{"formula": "Ge impurity at the (10-13) symmetric tilt boundary with [1-210] tilt axis in hexagonal close-packed Ru", "case": "Ru substitutional site, 2.3 Å off the boundary plane, 1 solute/0.67 nm²", "xc": "DFT (r2SCAN)", "remark": "this method missed its lab check", "segregation energy ΔE_seg from a bulk Ru substitutional site (negative if bound) [eV]": -0.20}
{"formula": "Bi3SbTe6", "sg": "R-3m", "case": "N on Te's site, an ordered alloy, on the 6c site with 3 Bi neighbours at a mean 3.07 Å", "xc": "r²SCAN+rVV10", "minimum N–Bi interatomic distance in charge state -1 [Å]": 2.24, "displacement of N from the lattice site in charge state -1 [Å]": 1.01}
{"formula": "amorphous In-Ga oxide (In:Ga = 2:1)", "case": "O atom (bonded to 1 In and 3 Ga; 3.63 Å from the defect) at interstitial H (charge +1; as a hydroxyl; nearest metals In at 2.3 Å, In at 2.6 Å, In at 2.7 Å, In at 2.7 Å and Ga at 3.0 Å)", "xc": "DFT (r2SCAN)", "remark": "not checked against measurements; a learned potential made the glass; without the cell's charged background, about 0.2 eV higher per unit of positive charge; with the core hole its sign may differ", "initial-state O 1s binding energy relative to the average for oxygen in the defect-free film [eV]": 0.74, "O 1s binding energy shift without final-state effects, relative to the same atom in the absence of the defect [eV]": 0.01}
{"formula": "interstitial oxygen near the interface between amorphous Hf0.5Zr0.5O2 and the underlying amorphous SiO2", "case": "located 4.0 Å from interface 1 within a-Hf0.5Zr0.5O2, at q = +2 bonded to 3 Hf + 1 O, at q = -2 bonded to 1 Hf + 1 Si", "xc": "TASK", "remark": "one site in one model; one charge is only metastable; the glass itself may hold the carrier; includes a wider rearrangement of the stack; the defect moves or rebonds away from this site; not converged with the cell's size; the same calculation in HSE06 missed its lab check", "ε(+2/+1) − E_VBM, a-Hf0.5Zr0.5O2 [eV]": -0.10, "ε(+2/0) − E_VBM, a-Hf0.5Zr0.5O2 [eV]": -0.43, "ε(+1/0) − E_VBM, a-Hf0.5Zr0.5O2 [eV]": -0.76}
{"formula": "amorphous indium gallium oxide with an atomic In:Ga ratio of 1:5", "case": "O atom (bonded to 2 In and 1 Ga; 3.41 Å from the defect) at an O vacancy (charge +2; the missing O was bonded to 1 In and 2 Ga; nearest metals Ga at 2.1 Å, In at 2.3 Å, Ga at 3.1 Å, Ga at 3.5 Å and In at 3.6 Å)", "xc": "DFT (r2SCAN)", "remark": "such values missed their lab check; a learned potential made the glass", "¹⁷O quadrupolar coupling constant C_Q [MHz]": 6.24, "quadrupole asymmetry parameter η": 0.43}
{"formula": "silicon-doped BP (F-43m) with a dopant concentration of 6.7×10²⁰ atoms/cm³ (1.56% of the boron replaced)", "case": "periodic charge-neutral doping, pristine r2SCAN lattice constants, SOC not included", "xc": "TASK on r²SCAN geometries", "remark": "not checked against measurements", "E_F − E_C (rigid-band approximation, undoped host at the same electron concentration) [eV]": 0.199, "rigid-band density of states at the Fermi level of the undoped host at the same electron concentration [per eV per cm³]": 4.9e+21}
{"formula": "clean Rh(111)", "case": "ordered monolayer of the sulfonic acid C18H38O3S (R-SO3H → RSO3* + ½ H2, R = octadecyl), grafting density 3.22 molecules/nm², 1 per simulation cell", "xc": "optB88-vdW on rev-vdW-DF2 geometries", "remark": "not checked against measurements; noisy by about 0.05 eV", "work function Φ of the uncoated substrate [eV]": 5.46}
{"formula": "gas-phase dissociative ionization e⁻ + SiMe2(OEt)2 → SiMe(OEt)2 + CH3⁺ + 2 e⁻", "xc": "CCSD(T)//ωB97X-D3(BJ)", "remark": "not checked against measurements", "reaction threshold energy from thermochemistry at 0 K [eV]": 13.88}
{"formula": "gas-phase dissociation Co(CO)(NO)(PMe3)⁺ → Co(NO)(PMe3) + CO⁺", "xc": "ωB97M-V//ωB97X-D3(BJ)", "remark": "not checked against measurements; spin-contaminated", "dissociation energy at 0 K [eV]": 9.23}
{"formula": "α-Al2O3", "case": "N at the O position paired with Mg at the Al position, minimum-energy configuration at every charge state", "xc": "DD-r²SCAN", "remark": "not checked against measurements", "(0/-) CTL above the VBM [eV]": 2.97, "∂(ε(0/-1) − E_VBM)/∂P [meV/GPa]": -2, "pressure derivative of the (0/-1) level depth below the conduction-band minimum [meV/GPa]": 52}
{"formula": "hydroxylated α-cristobalite SiO2(101) (single silanols, 4.9 OH/nm²)", "case": "band of the O-H stretch of hydrogen-bonded OH bonded to Ta (one mode per cell) at the reacting site before the step Ta-O-H* + HfCl4 → Ta-O-HfCl3* + HCl (earlier: TaCl5 binds at O-H and loses Cl as HCl, then H2O replaces the grafted group's Cl with OH, releasing HCl (four times)), simulation cell of 1.6 nm²", "xc": "DFT-PBEsol", "remark": "not checked against measurements", "infrared intensity I_⊥ (per cell, field perpendicular to the surface plane) [km/mol]": 210}
{"formula": "Pt at the Σ3 (111)[1-10] symmetric tilt grain boundary in bcc Mo", "case": "one solute atom per 0.69 nm²", "xc": "DFT (r2SCAN)", "remark": "only its sign was checked against measurements", "Rice-Wang ΔW_sep per solute, no solute migration to a better surface site after cleavage (< 0 embrittling) [eV]": 0.12, "areal change in separation energy caused by the solute, with no solute rearrangement to other sites on the fracture surface [J/m2]": 0.03}
{"formula": "V2AlC", "sg": "P63/mmc", "case": "K migration by the vacancy mechanism, on Al's site, paired with a vacancy of Al", "xc": "DFT (r2SCAN)", "remark": "not checked against measurements", "impurity–vacancy binding energy (positive if attractive) [eV]": 1.15}
{"formula": "polar o-phase (Pca21) Hf0.5Zr0.5O2 (111) layer between two grounded Ir (111) contacts", "case": "6 cation planes thick, ordered alloy, fcc Ir strained to fit the film, abrupt single-domain model, polarization counted from cubic fluorite, with 1/2 O added and 1/2 H added for each outermost cation at its top interface, at the top electrode", "xc": "PBEsol on r²SCAN+rVV10 geometries", "remark": "the same calculation in r2SCAN+rVV10 missed its lab check; includes any change in the interface's bonding", "Δφ_Bn on switching P from pointing toward the electrode to pointing away from it [eV]": -0.31}
{"formula": "SiHBr3* → SiHBr2* + Br* on Si-terminated HfSi(210) (b < c < a)", "xc": "harmonic transition-state theory on RPBE//rev-vdW-DF2", "remark": "the barrier may be too low, as DFT didn't follow the whole path; it probably has a faster way to split", "decadic logarithm of the forward rate coefficient in s⁻¹ at 200 °C": 11.7, "decadic logarithm of the forward rate coefficient in s⁻¹ at 300 °C": 11.8, "decadic logarithm of the forward rate coefficient in s⁻¹ at 400 °C": 11.9, "log10 of the backward rate constant in site⁻¹ s⁻¹ at 300 °C and unit coverages": 2.9, "log10 of the reactive sticking coefficient at 300 °C": 0.0}
{"formula": "aqueous-phase scission of the silicon–oxygen bond in Si(OSiH3)2(OH)-OH (a molecular model for SiO2) by the H2PO4⁻ ion", "case": "plus 3 explicit H2O, etchant conc. 1 M, proceeding associatively", "xc": "LC-ωPBE-D3(BJ)/SMD//B3LYP-D4", "remark": "this method missed its lab check", "overall free-energy barrier ΔG‡ (25 °C, largest climb from the reactants or any earlier minimum) [kJ/mol]": 44.1, "base-10 logarithm of the per-bond Eyring rate in s⁻¹ at 25 °C and an etchant concentration of 1 mol L⁻¹": 5.1}